Simulation summary

At the PET-MAD-S 1.6 (machine-learned potential) level, magnesium polonide (MgPo) (No. 216) (remark: without LO-TO splitting) shows a maximum zone-center phonon frequency (no LO-TO splitting) of 225 cm-1. At the GFN1-xTB (tight binding) level, ordered Ge0.875Si0.125 (No. 115) ([100] axis strained uniaxially by -1%) shows an average volume per atom of 23.9 A^3/atom. According to evGW0@PBEsol, K8NaLi3As4 (Imm2) (on the lattice of K8NaLi3P4) has a calculated bandgap of 1.09 eV. At the PET-OMat-S (machine-learned potential) level, KVBr6 (F-43m) shows a Hill-averaged shear modulus G_H of 2.03 GPa, a Hill-averaged Young's modulus of 5.54 GPa, an elastic stiffness constant C11 of 8.43 GPa, an elastic stiffness constant C12 of 5.86 GPa, an elastic stiffness constant C44 of 2.77 GPa and a ν_VRH of 0.363. According to EAM (force field), Ti2CuAl2 (No. 107) ((001)-plane biaxial strain: -2%) (remark: doubtful: it relaxed to a cell whose proportions differ from the given one's by over 8%) has an energy relative to the unstrained structure of 3.800 meV atom⁻¹ and an avg. in-plane stress (+ = tension) of -2.033 GPa. At the DFT (r2SCAN) level, Zn2Cd2S2TeSe (No. 123) shows a density ρ of 6.101 g/cm^3, a mean nearest-neighbor separation of 2.690 Å, a cell parameter a of 5.628 Å, a c-axis length of 5.380 Å and a mean distance d_avg of the 6 nearest atoms from the Zn site of 2.773 Å. At the hybrid DFT (HSE06) level, LaYbH2O4 (Pm) (-1.6% biaxial strain in the (100) plane) (remark: 4f levels left out) shows a calculated E_g^dir of 5.585 eV, a median of the optical transition energies of 11.91 eV, an energy relative to the unstrained structure of 3.856 meV atom⁻¹ and an avg. in-plane stress (+ = tension) of -3.107 GPa. According to DFT (r2SCAN), Ca2Ir3As4 (P4mm) has a near-Fermi-level density of states (DOS, window half-width ≈ 0.2 eV) of 0.349 states/eV per atom. Measurements on unstrained CoSi (B20, P213) find a Debye temperature of 625 K (from elastic constants). At the hybrid DFT (HSE06) level, CoSi (P213) (on the lattice of VSi) shows a polycrystalline longitudinal elastic wave velocity v_l of 4.578 km s⁻¹, a transverse wave speed c_T in a polycrystalline solid of 3.248 km s⁻¹ and a Debye characteristic temperature from elastic data of 447.1 K. According to hybrid DFT (HSE06), Zn2NiO3 (No. 164) has a total magnetic moment per atom of 0.33 μB/atom. At the GW (G₀W₀@PBE) level, TiSi (Cmmm) shows a near-Fermi-level density of states (DOS, window half-width ≈ 0.2 eV) of 0.531 states/eV per atom and a mean Fermi speed of 4.638 10⁵ m/s. At the BEEF-vdW level, CaPdO3 (No. 194) shows a minimum optical phonon frequency ω_min at the Γ point (imaginary modes negative) of -186.4 cm-1.